Computed values

1. Nb3Te5Se (space group Cm): rVV10 density of states within about 0.4 eV of the Fermi energy 0.818 states/eV per atom, excess enthalpy over a mechanical mixture of R3m NbSe2 and R3m NbTe2 5.914 meV atom⁻¹